Within GGA-PBEsol, monoclinic BeZnCdTe3 (No. 9) is found to have an average electron effective mass of 0.12 mₑ.